Simulation summary

Compound & Symmetry & Method & Result \\
\hline
CuGa3As2Te2 & P-4m2 & r2SCAN+rVV10 shifted to the HSE06 gap & refractive index in the long-wavelength limit 3.29; high-frequency dielectric constant 10.8; RI at 589 nm 3.71; optical anisotropy Δn in the long-wavelength limit 0.093; Δn at 589 nm 0.583; absorption threshold for vertical transitions at α = 1 μm⁻¹ 1.01 eV \\
CaAgSeI & R-3m & r2SCAN+rVV10 shifted to the HSE06 gap & refractive index in the long-wavelength limit 2.28; high-frequency dielectric constant 5.22; RI at 589 nm 2.43; optical anisotropy Δn in the long-wavelength limit 0.024; Δn at 589 nm 0.036; absorption threshold for vertical transitions at α = 1 μm⁻¹ 2.57 eV \\
CuInAt4 & I-4 & r2SCAN+rVV10 shifted to the HSE06 gap & refractive index in the long-wavelength limit 2.47; high-frequency dielectric constant 6.11; RI at 589 nm 2.85; optical anisotropy Δn in the long-wavelength limit 0.031; Δn at 589 nm 0.045; absorption threshold for vertical transitions at α = 1 μm⁻¹ 1.66 eV \\
Ba$_2$GaBiO & P2$_1$/m & r2SCAN shifted to the HSE06 gap + SOC & refractive index in the long-wavelength limit 3.50; high-frequency dielectric constant 12.2; RI at 589 nm 3.39; optical anisotropy Δn in the long-wavelength limit 1.003; Δn at 589 nm 0.990; absorption threshold for vertical transitions at α = 1 μm⁻¹ 0.51 eV \\
half-Heusler ZrCoBi & - & r2SCAN shifted to the HSE06 gap & refractive index in the long-wavelength limit 4.12; high-frequency dielectric constant 17.0; RI at 589 nm 5.52; absorption threshold for vertical transitions at α = 1 μm⁻¹ 2.27 eV; theoretical absorption onset relative to the band gap 0.96 eV; absorption threshold for vertical transitions at α = 10 μm⁻¹ 2.32 eV \\
BaAg2OsBr8 & P-1 & r2SCAN+rVV10 shifted to the HSE06 gap & refractive index in the long-wavelength limit 2.36; high-frequency dielectric constant 5.58; RI at 589 nm 2.16; optical anisotropy Δn in the long-wavelength limit 0.232; Δn at 589 nm 0.365; absorption threshold for vertical transitions at α = 1 μm⁻¹ 1.40 eV \\
AlPSe$_4$ & P$\bar{4}$2c & r2SCAN+rVV10 shifted to the HSE06 gap & refractive index in the long-wavelength limit 2.40; high-frequency dielectric constant 5.76; RI at 589 nm 2.56; optical anisotropy Δn in the long-wavelength limit 0.043; Δn at 589 nm 0.023; absorption threshold for vertical transitions at α = 1 μm⁻¹ 2.92 eV \\
Ba3ZrSn2O9 & P-3m1 & r2SCAN shifted to the HSE06 gap & refractive index in the long-wavelength limit 1.99; high-frequency dielectric constant 3.97; RI at 589 nm 2.03; optical anisotropy Δn in the long-wavelength limit 0.001; Δn at 589 nm 0.002; Abbe number V$_d$ 40 \\
Ca$_3$PtP$_2$ & Pnma & r2SCAN shifted to the HSE06 gap & refractive index in the long-wavelength limit 3.60; high-frequency dielectric constant 13.0; RI at 589 nm 3.41; optical anisotropy Δn in the long-wavelength limit 0.631; Δn at 589 nm 0.986; absorption threshold for vertical transitions at α = 1 μm⁻¹ 0.60 eV \\
C$_{11}$H$_{20}$PPd & P$\bar{1}$ & r2SCAN+rVV10 shifted to the HSE06 gap & refractive index in the long-wavelength limit 1.86; high-frequency dielectric constant 3.45; RI at 589 nm 1.93; optical anisotropy Δn in the long-wavelength limit 0.235; Δn at 589 nm 0.312; Abbe number V$_d$ 14 \\
BaInSb & Cm & r2SCAN+rVV10 shifted to the HSE06 gap & refractive index in the long-wavelength limit 4.45; high-frequency dielectric constant 19.8; RI at 589 nm 4.00; optical anisotropy Δn in the long-wavelength limit 1.173; Δn at 589 nm 0.859; absorption threshold for vertical transitions at α = 1 μm⁻¹ 0.94 eV \\
Na$_8$PbO$_6$ & R$\bar{3}$ & r2SCAN shifted to the HSE06 gap & refractive index in the long-wavelength limit 1.83; high-frequency dielectric constant 3.36; RI at 589 nm 1.94; optical anisotropy Δn in the long-wavelength limit 0.006; Δn at 589 nm 0.017; absorption threshold for vertical transitions at α = 1 μm⁻¹ 2.77 eV \\